DFT results

[hybrid DFT (HSE06)] half-Heusler MgAuSn: calculated band gap E_g = 0.00 eV